isolated Al adatom on Al(111) with in-surface Mn at a concentration of 1/4 ML / transition-state theory on r2SCAN+rVV10 with PBEsol's prefactor (remark: not checked against measurements; the adatom is metastable, as it's lower once it enters or rearranges the surface; the adatom is partly embedded, or the surface buckles under it; the added element's arrangement is assumed; the prefactor is assumed, and may be tenfold off) / surface exchange rate per path for the adatom at 25 °C 200000 s⁻¹ / surface exchange rate per path for the adatom at 100 °C 7.1e+06 s⁻¹ / surface exchange rate per path for the adatom at 250 °C 4.2e+08 s⁻¹ / surface exchange rate per path for the adatom at 400 °C 4e+09 s⁻¹